Computed values

According to HISS, a missing nitrogen atom near the interface of Al0.5Ga0.5N coherently grown on GaN(0001) (depth 4.1 Å in Al0.5Ga0.5N from interface 2, GaN N-face (000-1) contacting Al0.5Ga0.5N, bonded to 2 Al and 2 Ga) (remark: one site in one model; the same calculation in HSE06 missed its lab check) has a +3/+1 trap level above the GaN valence band edge of 0.79 eV, a +1/0 trap level above the GaN valence band edge of 3.59 eV and a 0/-1 trap level above the GaN valence band edge of 3.89 eV. At the r2SCAN level, interstitial H in the near-interface region of the SiO2/GaN(1-100) system (d = 4.6 Å from interface 1 into a-SiO2, bonding: 1 O (q = +1), 1 Si (q = -1)) (remark: one site in one model; one charge is only metastable; its depth differs with its charge; the same calculation in HSE06 missed its lab check) shows a +1/0 trap level above the GaN valence band edge of 3.81 eV and a +1/-1 trap level above the GaN valence band edge of 2.92 eV. At the TASK level, an N vacancy with added 2 H near the interface of Al2SiO5 on GaN(0001) (1.5 Å into the GaN from interface 1, the Ga face, (0001), of GaN against Al2SiO5) (remark: one site in one model; a metastable level in HSE06; the passivant doesn't stay bonded at the defect; the defect moves or rebonds away from this site; includes a wider rearrangement of the stack; the same calculation in HSE06 missed its lab check) shows a +4/+3 trap level above the GaN valence band edge of 0.85 eV. According to HISS, a missing aluminum atom near the interface of Al0.25Ga0.75N coherently grown on GaN(0001) (6.1 Å deep in Al0.25Ga0.75N, from interface 2 (N-polar (000-1) GaN against Al0.25Ga0.75N), 4-fold N coordinated) (remark: one site in one model; a metastable level in HSE06; the defect moves or rebonds away from this site; the same calculation in HSE06 missed its lab check) has a +3/+2 trap level above the GaN valence band edge of 1.49 eV. At the HISS level, a gallium dangling bond back-bonded to three N atoms with an S atom added, near the interface of Si3N4 on the polar faces of GaN (in the GaN, 0.6 Å away from interface 1 with Si3N4, gallium face (0001)) (remark: one site in one model; the glass itself may hold the carrier; a lower structure may be missing; the passivant also bonds to other atoms; its rebonding leaves an atom further out short of a bond; the same calculation in HSE06 missed its lab check) shows a +3/+2 trap level above the GaN valence band edge of 0.54 eV and a +2/+1 trap level above the GaN valence band edge of 0.97 eV. According to r2SCAN, an O vacancy with added 2 H near the interface of Al2O3 on GaN(0001) (1.1 Å into the amorphous Al2O3 from interface 1, the Ga face, (0001), of GaN against Al2O3) (remark: one site in one model; one charge is only metastable; the same calculation in HSE06 missed its lab check) has a +2/+1 trap level above the GaN valence band edge of 2.63 eV. According to HSE06, missing N atom near the interface of a HfO2 film on GaN(0001) (d = 1.5 Å from interface 1 into GaN, (0001) Ga-face of GaN abutting HfO2, NN: 4 Ga) (remark: one site in one model; a metastable level; the defect moves or rebonds away from this site; includes a wider rearrangement of the stack; this method missed its lab check) has a +2/+1 trap level above the GaN valence band edge of 1.46 eV, a thermodynamic transition level (+2/+1), energy below the conduction band edge of GaN of 1.75 eV, a (+2/+1) charge transition level above the VBM of amorphous HfO2 of 2.53 eV and a separation between the amorphous HfO2 conduction-band edge and the +2/+1 trap level, E_C − E_t of 3.03 eV.